formula  symmetry  system  functional  remark  result  expt.
scandium aluminate perovskite  -  -  r2SCAN meta-GGA  -  B/G ratio 1.74; longitudinal wave velocity 9.70 km/s; shear wave velocity 5.54 km/s; average sound velocity 6.15 km/s; Debye temperature 872 K; κ_min 2.6 W/(m K)  longitudinal speed of sound = 10.08 km/s (perovskite, isotropic aggregate value), transverse speed of sound = 5.72 km/s (perovskite, isotropic aggregate value)
Ga3Mg3Rh  C2/m, no. 12  -  r2SCAN meta-GGA  -  nearest-neighbour Rh–Ga distance 2.43 Å; nearest-neighbour spacing d(Ga–Ga) 2.55 Å; nearest-neighbour Mg–Ga distance 2.73 Å; nearest-neighbour Mg–Rh distance 2.76 Å  -
FeSe2Zr6  P-62m, no. 189  -  r2SCAN meta-GGA  -  site-projected magnetic moment of Fe 1.63 μ_B  -
RaLa2Fe2O7  I4/mmm  -  HSE06 hybrid DFT  -  highest Fe on-site moment magnitude within atom-centered spheres 3.95 μ_B  -
Pd3Rb2S4  Fddd, no. 70  -  r2SCAN meta-GGA  -  energy offset between the first and second valence bands 0.00 eV  -
TmPaN2Se  I4mm  -  r²SCAN shifted to the HSE06 gap  4f levels left out  computed onset energy in excess of the band gap Eg 0.13 eV; lowest photon energy with direct absorption coefficient α_dir ≥ 10 μm⁻¹ 2.94 eV; α at 589 nm (direct transitions only) 0.00 per μm; ideal solar cell efficiency for a 0.5 μm thick absorber with direct absorption only 8.6 %  -
ScYZn17  R3m, no. 160  -  r2SCAN meta-GGA  -  C_abs/V of a small sphere in water (400–700 nm) 8.8 μm²/μm³; C_abs/V of a small sphere in water (700–1350 nm) 4.5 μm²/μm³  -
BNbS  R-3m, no. 166  -  r²SCAN+rVV10  -  B quadrupolar coupling constant CQ (absolute value) 0.254 MHz; highest zero-field quadrupole resonance frequency of the B nuclei 0.127 MHz; Vzz(S) -3.80 ×10²¹ V/m²; EFG asymmetry parameter η at the S site 0.00; S quadrupolar coupling constant CQ (absolute value) 6.38 MHz; highest zero-field quadrupole resonance frequency of the S nuclei 3.19 MHz  -
Bi2Ca3EuO  I4mm, no. 107  -  r²SCAN+rVV10  -  conduction-band density-of-states effective mass 0.24 m_e; effective conduction band density of states (300 K) 3e+18 cm^-3; energy difference from the first conduction band to the next with the same spin 0.70 eV; hole effective mass mp* 13 m_e; valence-band density-of-states effective mass 11 m_e; Nv at 300 K 9.3e+20 cm^-3  -
NbNiCuZn  F-43m  -  r2SCAN meta-GGA  -  real part of the relative permittivity at 633 nm 5.1; ε″(633 nm) 26  -
MgZrRhPt  F-43m  -  r2SCAN meta-GGA  elastically unstable  second-order elastic constant C11 115 GPa; second-order elastic constant C12 186 GPa; second-order elastic constant C44 68.8 GPa  -
Mg3O4Zn  Cmmm, no. 65  -  r2SCAN meta-GGA  -  B/G ratio 1.51; longitudinal wave velocity 8.53 km/s; shear wave velocity 5.06 km/s; average sound velocity 5.60 km/s; Debye temperature 790 K; κ_min 2.3 W/(m K)  -
Ga6NbZr  P4/mmm, no. 123  -  r2SCAN meta-GGA  -  volume per atom 16.4 Å³/atom  -
TbPdGe  Imm2  -  r2SCAN meta-GGA  -  partial DOS of Tb 5d states at EF per eV and Tb atom 0.42; partial DOS of Pd 4d states at EF per eV and Pd atom 0.21; partial DOS of Ge 4s states at EF per eV and Ge atom 0.015; partial DOS of Ge 4p states at EF per eV and Ge atom 0.40  -
Cl5LiYb2  C2/c, no. 15  -  r2SCAN meta-GGA  -  pressure derivative of the band gap 119 meV/GPa; computed bandgap volume deformation potential αV -4.70 eV; computed dE_g^dir/d ln V -4.72 eV; B 39.5 GPa  -
CoSb2Sc6  P-62m, no. 189  -  r2SCAN meta-GGA  -  bulk modulus B 78 GPa  -
La4Mg2O12RuSr2  I4/mmm, no. 139  -  r2SCAN meta-GGA  -  net spin moment 0.10 μ_B/atom  -
LiNbO3-type zinc metastannate  -  Mössbauer signal from 119Sn nuclei  r2SCAN meta-GGA  -  Sn isomer shift relative to CaSnO3 or SnO2 0.13 mm/s; ΔEQ(Sn) -0.09 mm/s; Vzz(Sn) 1.14 ×10²¹ V/m²; EFG asymmetry parameter η at the Sn site 0.00  -
Li7Se6U  R3, no. 146  -  r2SCAN meta-GGA  -  U-site μ_spin magnitude (incl. SOC) 1.20 μ_B  -
GaP2Ta5  I4/mcm, no. 140  -  r2SCAN meta-GGA  -  second-order elastic constant C11 354 GPa; second-order elastic constant C12 150 GPa; second-order elastic constant C13 140 GPa; second-order elastic constant C33 389 GPa; second-order elastic constant C44 127 GPa; second-order elastic constant C66 124 GPa  -
C14H18O4  P21, no. 4  -  r²SCAN+rVV10  -  conduction-band effective mass 5.00 m_e  -
H5K  Imm2, no. 44  -  HSE06 hybrid DFT  -  computed minimum vertical gap between the valence and conduction bands 4.51 eV; computed electronic band gap Eg with SOC included 4.06 eV  -
MgSO4·5H2O  P-1  -  r²SCAN+rVV10  -  energy above the convex hull 12 meV per atom; cohesive energy Ec 3.96 eV/atom; density ρ 2.01 g cm⁻³  density = 1.896 g/cm³ (pentahydrite)
CuRu5V4  P4/mmm, no. 123  -  r2SCAN meta-GGA  -  reflectivity at 450 nm 65 %; reflectivity at 550 nm 64 %; reflectivity at 633 nm 63 %; reflectivity at 650 nm 63 %  -